{"formula": "monoclinic Mn2NiPtS4O16", "sg": "C2/m, No. 12", "xc": "PET-OMat-S (machine-learned potential)", "remark": "doubtful: the cell and its end members may not have kept one structure", "ΔE_mix vs. P-3m1 MnNiS2O8 and P-3m1 MnPtS2O8 [meV atom⁻¹]": 6.674}
{"formula": "triclinic Ag4CdHgSn2S4Se4", "sg": "P1, No. 1", "xc": "HSE06", "atomic volume [A^3/atom]": 26.5}
{"formula": "cubic Rh6Al2B", "sg": "Fm-3m, No. 225", "case": "cadmium substitutional on aluminum (Cd_Al), 1 out of 8", "xc": "r2SCAN+SOC", "substitution energy [eV]": 1.75}
{"formula": "BaIn2O4", "sg": "Fd-3m", "case": "neutral O vacancy, 28-atom cell", "xc": "r²SCAN", "mean outward relaxation of the nearest neighbours around the defect [Å]": -0.026, "largest displacement of a host atom [Å]": 1.109}
{"formula": "orthorhombic FrTl3I4", "sg": "Cmmm, No. 65", "case": "neutral thallium vacancy defect (Vac_Tl) (site 2 of 2), 32-site supercell, all Δμ = 0 relative to the elemental phases", "xc": "BEEF-vdW", "remark": "doubtful: it includes the strain energy of another functional's geometry", "E_form [eV]": 2.14}
{"formula": "In7GaSe8", "case": "neutral selenium antisite on the indium site (Se_In) (site 1 of 3) in a sheet, 32-atom supercell", "xc": "r²SCAN", "total spin magnetic moment of the cell [Bohr magnetons]": 1, "maximum local spin moment [Bohr magnetons]": 0.429}
{"formula": "Ti5Co3", "sg": "P63/mcm", "case": "neutral Co vacancy, 32-atom cell, Ti-rich", "xc": "HSE06", "remark": "doubtful: it includes the strain energy of another functional's geometry", "E_form [eV]": 1.01}
{"formula": "orthorhombic Ir2Ni5Ga (110)", "sg": "Fmmm, No. 69", "case": "d_slab = 10.4 Å", "xc": "PBEsol", "average nearest-neighbor distance [Å]": 2.501, "slab thickness d between the centres of the outermost atoms [Å]": 8.590, "closest atom–atom distance [Å]": 2.476}
{"formula": "tetragonal Ti5Sb3 (101)", "sg": "I4/mcm, No. 140", "case": "d_slab = 7.2 Å", "xc": "r²SCAN", "E_vac − EF [eV]": 3.98}
{"formula": "trigonal Sc2HfRu3", "sg": "P-3m1, No. 164", "xc": "HISS", "density of states N(E) averaged over approximately EF ± 0.4 eV [states/eV per atom]": 0.414}
{"formula": "MnNi2Zn", "sg": "Fm-3m", "case": "(110) surface, 6.0 Å film", "xc": "CHGNet 0.3.0 (machine-learned potential)", "E_surf [J/m²]": 1.13}
{"formula": "Na3MoCl6", "sg": "P-31c", "case": "V substituting for Mo, 1 in 4", "xc": "r2SCAN+rVV10", "remark": "doubtful: the run may have ended in a false, metastable or unconverged electronic or spin state", "substitution energy [eV]": -1.46}
{"formula": "rhombohedral Ga4PSb3", "sg": "R3m, No. 160", "case": "tin substitutional on gallium (Sn_Ga) (site 1 of 4), 1 out of 16", "xc": "r²SCAN", "substitution energy [eV]": 1.18}
{"formula": "monoclinic NbTi2Mo2S10", "sg": "Cm, No. 8", "case": "freestanding sheet, 1-layer", "xc": "HSE06+D3(BJ)", "remark": "doubtful: it includes the strain energy of another functional's geometry", "ΔEf [eV per atom]": -1.04}
{"formula": "monoclinic RbSnCl3 (100)", "sg": "P21/m, No. 11", "case": "d_slab = 22.0 Å", "xc": "vdW-DF3-opt2", "calculated smallest valence-to-conduction band gap at the same k-point [eV]": 3.290}
{"formula": "trigonal Nb2W4C3N3", "sg": "P3m1, No. 156", "case": "tantalum substitutional on niobium (Ta_Nb) (next to 6 C), 16.7% Ta doping", "xc": "WC", "density of states N(E) averaged over approximately EF ± 0.4 eV [states/eV per atom]": 0.270}
{"formula": "monoclinic Hf4TiCrC4", "sg": "C2/m, No. 12", "case": "neutral nitrogen in an interstitial position (N_i), 30-atom supercell", "xc": "HISS", "density of states N(E) averaged over approximately EF ± 0.4 eV [states/eV per atom]": 0.249}
{"formula": "orthorhombic Pd4Au", "sg": "Immm, No. 71", "case": "neutral palladium antisite on the gold site (Pd_Au), 35-atom supercell", "xc": "r²SCAN", "density of states N(E) averaged over approximately EF ± 0.4 eV [states/eV per atom]": 1.538}
{"formula": "trigonal Al5BN3As3", "sg": "P3m1, No. 156", "case": "neutral aluminum vacancy defect (Vac_Al) (site 5 of 5), 48-site supercell, all Δμ = 0 relative to the elemental phases", "xc": "MACE-MPA-0 (machine-learned potential)", "E_form [eV]": 1.22}
{"formula": "monoclinic Nb9Te4Se2", "sg": "C2/m, No. 12", "xc": "PET-MAD-S 1.6 (machine-learned potential)", "remark": "doubtful: it includes the strain energy of another functional's geometry", "ΔEf [eV per atom]": -0.52}
{"formula": "trigonal WAlN2", "sg": "P3m1, No. 156", "xc": "optB88-vdW", "calculated bandgap energy [eV]": 0.00}
{"formula": "hexagonal CrMo2CN2 (11-20)", "sg": "P-6m2, No. 187", "case": "d_slab = 8.5 Å", "xc": "PBEsol", "calculated bandgap energy [eV]": 0.00}
{"formula": "cubic MgMnAu2", "sg": "Fm-3m, No. 225", "xc": "PBEsol+SOC", "magnetization M [μB per atom]": 1.02}
{"formula": "monoclinic Bi3SbSe6 (010)", "sg": "P21/m, No. 11", "case": "d_slab = 6.1 Å", "xc": "PBEsol", "average nearest-neighbor distance [Å]": 2.673, "slab thickness d between the centres of the outermost atoms [Å]": 6.790, "closest atom–atom distance [Å]": 2.558}